orthorhombic ThGeH in Cmcm | r²SCAN | calculated density 9.80 g/cm³ | decomposition energy (negative if stable) -9 meV per atom | cohesive energy E$_{c}$ 4.76 eV atom⁻¹ | D(E$_{F}$) 0.43 per eV per atom
orthorhombic ScTaO$_{2}$F$_{4}$ in Amm2 | r²SCAN+rVV10 | calculated density 4.46 g/cm³ | decomposition energy (negative if stable) 84 meV per atom | cohesive energy E$_{c}$ 6.42 eV atom⁻¹
tetragonal Sc$_{4}$Pt$_{3}$ in P4/mmm | r²SCAN | calculated density 9.21 g/cm³ | decomposition energy (negative if stable) 93 meV per atom | cohesive energy E$_{c}$ 5.85 eV atom⁻¹ | D(E$_{F}$) 0.92 per eV per atom
TlY2Te6 in I4/mmm | vdW-DF-cx | calculated density 6.86 g/cm³ | decomposition energy (negative if stable) 30 meV per atom | D(E$_{F}$) 0.18 per eV per atom
trigonal ZnHfN$_{2}$ in P3m1 | r²SCAN | calculated density 9.37 g/cm³ | decomposition energy (negative if stable) -69 meV per atom | cohesive energy E$_{c}$ 5.53 eV atom⁻¹
Zr2SnSb3 in P-4m2 | GGA-PBEsol | calculated density 7.87 g/cm³ | D(E$_{F}$) 0.34 per eV per atom
orthorhombic ScNiPd$_{4}$H$_{4}$ in Cmmm | r²SCAN | calculated density 8.90 g/cm³ | cohesive energy E$_{c}$ 3.77 eV atom⁻¹ | D(E$_{F}$) 0.238 per eV per atom
tetragonal FePd$_{2}$Cu in I4/mmm | GGA-PBE | calculated density 9.97 g/cm³ | decomposition energy (negative if stable) -20 meV per atom | cohesive energy E$_{c}$ 4.08 eV atom⁻¹ | D(E$_{F}$) 0.45 per eV per atom
orthorhombic vanadium antimonide (VSb) in Cmcm | r²SCAN | calculated density 6.82 g/cm³ | decomposition energy (negative if stable) -19 meV per atom | cohesive energy E$_{c}$ 3.88 eV atom⁻¹ | D(E$_{F}$) 0.18 per eV per atom
orthorhombic YbPtZn in Pnma | r²SCAN | calculated density 12.57 g/cm³ | decomposition energy (negative if stable) -59 meV per atom | cohesive energy E$_{c}$ 4.04 eV atom⁻¹ | D(E$_{F}$) 0.65 per eV per atom
hexagonal ZnFe$_{6}$O$_{7}$ in P-6 | r²SCAN+U | calculated density 5.15 g/cm³ | decomposition energy (negative if stable) 51 meV per atom
Ga6Ge2SiS3 in P3m1 | r²SCAN | calculated density 4.27 g/cm³ | decomposition energy (negative if stable) 123 meV per atom | cohesive energy E$_{c}$ 3.46 eV atom⁻¹ | D(E$_{F}$) 0.14 per eV per atom
tetragonal K$_{2}$TeCl$_{4}$ in P4/mmm | GGA-PBE | calculated density 2.42 g/cm³ | decomposition energy (negative if stable) 57 meV per atom | cohesive energy E$_{c}$ 2.77 eV atom⁻¹
rhombohedral Ti$_{9}$In$_{3}$H$_{2}$ in R3m | r²SCAN | calculated density 5.95 g/cm³ | cohesive energy E$_{c}$ 4.11 eV atom⁻¹ | D(E$_{F}$) 0.726 per eV per atom
cubic Li$_{6}$NBr$_{3}$ in Fm-3m | r²SCAN+D4 | calculated density 2.76 g/cm³ | decomposition energy (negative if stable) 59 meV per atom
trigonal PbBi$_{2}$Te$_{2}$ in P-3m1 | GGA-PBEsol | calculated density 8.68 g/cm³ | D(E$_{F}$) 0.03 per eV per atom